Calculations on vanadium on the Zr site in Se4TiZr (No. 10) (1 in 4) with HSE06+D3(BJ) yield an electronic DOS in a window of about ±0.4 eV centered on the Fermi energy of 0.159 states/eV per atom, a spin polarization near EF of 13.79 %, a M_tot per cell of 1.962 μ_B and a maximum atom-resolved spin moment of 1.837 μ_B.
Calculations on alpha-O8V2Zn3 with SCAN+rVV10 (remark: doubtful: it includes the strain energy of another functional's geometry) yield a heat of formation of -2.22 eV atom⁻¹.
With HSE06 hybrid DFT, we obtain for a slab cut parallel to the (0001) plane of Ni3Ta (about 13 Å thick) an electronic DOS in a window of about ±0.2 eV centered on the Fermi energy of 0.300 states/eV per atom.
With DFT (PBEsol), we obtain for a neutral Nb vacancy in Al4NbNi2Ru3 (No. 38) (40-atom cell) an electronic DOS in a window of about ±0.4 eV centered on the Fermi energy of 0.342 states/eV per atom.
With r2SCAN+D3(BJ), we obtain for O1-NiO2 (No. 164) an a-axis length of 2.773 Å and a unit cell dimension c of 4.394 Å.
With r2SCAN meta-GGA, we obtain for As2Ga5P3 (No. 44) a volume per atom of 21.2 A^3/atom.
With DFT-LDA, we obtain for a neutral Pt vacancy (next to 4 Pt and 8 Zn) in Pt5RhZn6 (No. 10) (24-atom cell, from the pure elements) (remark: doubtful: it includes the strain energy of another functional's geometry) a defect formation energy of 1.66 eV.
With PET-OMat-S (machine-learned potential), we obtain for a (100) slab of Br3INa (No. 2) (11.1 Å film) an E_surf of 0.07 J m-2.
Calculations on Ag2Au3Sn (No. 5) with HSE06 hybrid DFT yield an electronic DOS in a window of about ±0.4 eV centered on the Fermi energy of 0.249 states/eV per atom.
Calculations on the (100) surface of Nb2Ti3C5 (C2/m) (13.3 Å film) with DFT (PBEsol) yield an electron work function of 3.87 eV.
With HSE06 hybrid DFT, we obtain for Ga on the Au site in AuC3V4 (No. 194) (25% Ga) an electronic DOS in a window of about ±0.4 eV centered on the Fermi energy of 0.352 states/eV per atom.
Calculations on Ga2YZn4 (No. 65) with DFT (PBEsol) yield a heat of formation of -0.31 eV atom⁻¹.
With DFT (PBEsol), we obtain for neutral antisite Ga on the P sublattice (next to 4 Al) in Al3Ga2P3Sb2 (No. 44) (30-atom cell) (remark: doubtful: it relaxed to a cell whose proportions differ from the given one's by over 8%) a M_tot per cell of 0.333 μ_B and a maximum atom-resolved spin moment of 0.052 μ_B.
Calculations on a (100) slab of AlGa2N3 (No. 36) (9.5 Å film) with r2SCAN meta-GGA yield an average distance from each atom to its closest neighbor of 1.877 Å, a slab thickness d between the centres of the outermost atoms of 7.824 Å and a min. internuclear distance of 1.838 Å.
Calculations on Cl6InK2Ti (No. 148) with r2SCAN meta-GGA yield a net spin moment of 0.10 μB/atom.
Calculations on AlCuSSe (No. 9) with DFT (PBEsol) yield a heat of formation of -0.72 eV atom⁻¹.